formula, symmetry, case, method, remark, result
IGZO (InGaZnO4), P2/m, "aluminum–oxygen complex (Al_{Ga}–O_{i}), no cation disorder, lowest-energy defect geometry at each charge", HSE06 hybrid DFT, not checked against measurements, "E_f(strained) − E_f(unstrained) for q = +2 at EF = E_VBM, hydrostatic ΔV/V0 = -1.5% 210 meV; E_f(strained) − E_f(unstrained) for q = +2 at EF = E_VBM, hydrostatic ΔV/V0 = +1.5% -208 meV; formation enthalpy change of the defect in charge state +2 with -2% equibiaxial strain in the (001) plane, Fermi energy at the valence-band edge -103 meV; formation enthalpy change of the defect in charge state +2 with +2% equibiaxial strain in the (001) plane, Fermi energy at the valence-band edge 76 meV; formation energy relative to the unstrained crystal at -1% strain under [100] uniaxial stress, charge +2, Fermi energy at the valence band edge 78 meV; formation energy relative to the unstrained crystal at +1% strain under [100] uniaxial stress, charge +2, Fermi energy at the valence band edge -81 meV"
I loss from SiIN(C(CH3)(NCH(CH3)2))(CH(CH3)2)* to give SiN(C(CH3)(NCH(CH3)2))(CH(CH3)2)* + I* on NiSi(111) (Ni/Si-terminated), -, -, rev-vdW-DF2, the saddle has no imaginary mode on a rigid slab, Si-I separation at the saddle point for the dissociating bond 2.80 angstrom; net charge on the adsorbate at the saddle point (Bader partitioning) -0.44 e; zero-point energy contribution to the forward activation barrier 0.03 eV
a-InGaZnO (In:Ga:Zn = 1:1:2) with one O atom replaced by N, -, "site: O, original coordination: 2 Ga (1.79, 1.85 Å) + 1 Zn (1.94 Å), Fermi level: CBM, reference states: ½N2 and ½O2", HSE06 hybrid DFT, "a learned potential made the glass; not checked against measurements, and a related check on crystals missed; a single hole may be bound too weakly; one site in one model", ΔEf (charge 0) 4.65 eV
uncovered TiN(100) vs. amorphous Si3N4 functionalized with NH2 at 4.3/nm² and NH at 4.3/nm², -, "initial uptake of bis(ethylcyclopentadienyl)ruthenium after the inhibitor trimethoxy(propyl)silane (100 Pa; a layer with a one-molecule gap in each cell wherever it stays), p_precursor = 10 Pa", transition-state theory on rev-vdW-DF2//r2SCAN+rVV10 (no better than guessing on published processes), "this method missed its lab check on sticking probabilities; first steps on ideal surfaces, not a film's selectivity; one patch of a glass that a learned potential made; the limits are for a further step that takes 1 s or no time; the slab has a lower form; this approach missed its lab check on selectivity", lower limit of lg(r_TiN(100)/r_Si3N4) at 150 °C 14.8; lower limit of lg(r_TiN(100)/r_Si3N4) at 250 °C 12.1; lower limit of lg(r_TiN(100)/r_Si3N4) at 350 °C 10.2; upper limit of the base-10 logarithm of the uptake rate on TiN(100) relative to Si3N4 at 150 °C 18.7; upper limit of the base-10 logarithm of the uptake rate on TiN(100) relative to Si3N4 at 250 °C 15.2; upper limit of the base-10 logarithm of the uptake rate on TiN(100) relative to Si3N4 at 350 °C 12.9
gaseous [Ta(OMe)5]2, -, -, PBE0-D3(BJ), -, "shortest Ta-O distance, centre to ligand 1.888 angstrom; largest Ta-O separation between central Ta and a ligand O 2.146 angstrom; IAO charge on the central Ta 1.83 e; atoms-in-molecules (AIM) charge of the central Ta atom 3.06 e; spacing between the two central atoms 3.475 angstrom"
gaseous Si(OH)(OMe)3, -, -, PBE0-D3(BJ), -, dipole moment 0.33 D; HOMO energy level -8.17 eV; calculated HOMO-LUMO energy gap 7.97 eV; zero-point energy (ZPE) 376.7 kJ mol⁻¹; entropy at 298 K and standard pressure 452 J/(mol K); harmonic wavenumber of the strongest infrared band 1152 cm⁻¹
the aqueous oxidation of the Ge-Ge bond of Ge(GeH3)(SiH3)(OH)-GeH3 (a cluster model of SiGe) by peracetic acid, -, "3 further explicit waters, etchant at 1 mol/L, one-step oxidation", ωB97M-V/SMD//B3LYP-D4, "this method missed its lab check; probably too high, as this functional overestimates saddles with a long O-O bond", "electronic energy of the transition state relative to the separated reactants (3 Ge-O bonds form, Ge-Ge breaks and O-O breaks) 72.2 kJ/mol"
beta-silicon nitride, P63/m, "arsenic replacing nitrogen (As_{N}), 6h Wyckoff site, 3 Si neighbours, mean distance 1.74 Å", r2SCAN with HSE06 band edges, a further charge may be stable, q_max (stable charge states) 2 e; minimum stable charge state -2 e
bare TiN(100) slab, -, "tricarbonyl(trimethylenemethane)ruthenium adsorbed on a full inhibitor layer of butanethiol (bound by BuSH → C4H9S* + ½ H2; 5.6 per nm²), less one molecule per cell,, surface cell area 1.78 nm²", r2SCAN+rVV10, not checked against measurements; the reference layer relaxed to a lower form, non-dissociative adsorption energy (negative if bound) -0.45 eV
BHF2/W(110), -, -, detailed balance with unit sticking on RPBE//rev-vdW-DF2, the same calculation in rev-vdW-DF2 missed its lab check on binding energies, base-10 logarithm of the desorption rate constant in s⁻¹ at 200 °C 10.8; base-10 logarithm of the desorption rate constant in s⁻¹ at 300 °C 11.8; base-10 logarithm of the desorption rate constant in s⁻¹ at 400 °C 12.5
monoclinic (P21/c) HfO2 with Al on 12.5% of the cation sites and Nb on 12.5% of the cation sites, -, "stress-free, one quasi-random Hf24Al4Nb4O64 cell", r2SCAN meta-GGA, -, one third of the trace of the static dielectric tensor at fixed strain 19.8; lowest principal clamped static permittivity ε^S 16.5; intermediate principal static dielectric constant (strain-clamped) 20.5; largest principal static dielectric constant at fixed strain 22.3
gaseous SiPhCl2⁺, -, cation of: dichloro(phenyl)silicon, ωB97M-V//ωB97X-D3(BJ), -, ground-state 2S + 1 value 1
clean (10-10) surface of AlN, -, "surface N atom (bonded to 2 Al, and to S of the adsorbate; 0.4 Å above the adsorbate-free surface's top heavy atom) beside reacted SF6 (split into F3S (on N) and 3 × F (on Al)), adsorbed at an areal density of 1.08/nm²", r2SCAN ΔSCF on r2SCAN+rVV10 geometries, "its lab check passed, but had no case like this; other products may be lower", N 1s BE shift from the substrate line (initial-state part only) 3.63 eV
surface-hydroxylated m-HfO2(-111) (2.3 OH_t and 2.3 OH_br per nm²), -, "surface O atom (bonded to 3 Hf, and to Ru of the adsorbate; 1.4 Å below the adsorbate-free surface's top heavy atom; one of 2 alike) beside the adsorbed product of the step O-H* + Ru(EtCp)2 → O-Ru(EtCp)* + EtCpH, adsorbed at an areal density of 0.76/nm²", r2SCAN+rVV10, the product may have lower forms, shortest O–Hf bond length 2.18 angstrom; longest O–Hf bond length 2.27 angstrom; O–Ru(ads) bond length 2.19 angstrom
short-circuited Pt(111)/wurtzite ZnO(0001)/Pt(111) capacitor, -, "8 cation planes in the film, lattice mismatch taken up by straining the fcc platinum, sharp-interface monodomain model", r2SCAN+rVV10, "this method missed its lab check; carriers spilled into the film in r2SCAN+rVV10, so barriers and fields reflect a pinned band edge, not the interface; includes any change in the interface's bonding", "ferroelectric modulation of the electron barrier height (polarisation away from minus towards the electrode) -0.63 eV; change in electron Schottky barrier height on polarization reversal, scaled to a thick film (P away from minus toward the electrode) -0.61 eV; effective screening length of the electrodes -0.032 angstrom"
interstitial F in amorphous In-Ga-Zn oxide (In:Ga:Zn = 2:1:2), -, "at a site where it rests at charge -1 as a fluoride ion, with F bonded to Zn at 1.97 Å, In at 2.32 Å, Fermi level at the conduction band minimum, against ½F2", HSE06 (relaxed in HSE06), a learned potential made the glass; not checked against measurements; one site in one model, ΔEf (charge -1) -2.95 eV